Simulation summary

C replacing O in monoclinic HfO2 (on the O site with 4 Hf neighbours at a mean 2.20 Å, net spin 1 μB at charge -1 and 0 μB at charge -2) was studied in HSE (remark: one charge is never the lowest (negative U); the host also self-traps holes; from an extrapolated curve; such barriers missed their lab check, and real ones can be far lower), where its classical hole capture barrier at charge -2 from the configuration coordinate diagram equals 1.22 eV.